Computed values

Within vdW-DF-cx, a rutile CrO2(100) slab (P42/mnm, no. 136) (d_slab = 6.7 Å) (remark: doubtful: it includes the strain energy of another functional's geometry) is found to have a surface energy of 1.5 J/m2.
a TiGeSi(110) slab (F222, no. 22) (d_slab = 4.2 Å) was studied in PBE (remark: doubtful: it includes the strain energy of another functional's geometry), where its surface energy equals 1.7 J/m2.
Within LDA, a NbTiO4(100) slab (Cmmm, no. 65) (d_slab = 9.9 Å) is found to have a surface energy of 1.2 J/m2.
a Lu2Si2O7(110) slab (C2/m, no. 12) (d_slab = 5.3 Å) was studied in PBEsol, where its surface energy equals 1.2 J/m2.